{"formula": "HfO2", "sg": "Pca21", "case": "Si on Hf's site next to Ti on Hf's site, charge +1, spin 1/2, about C1 symmetry", "xc": "HSE06", "remark": "a lower, rearranged state exists; the electron may be partly the host's own", "total hafnium spin population [electrons]": -0.01, "total oxygen spin population [electrons]": 1.03, "total silicon spin population [electrons]": -0.01, "total titanium spin population [electrons]": 0.00}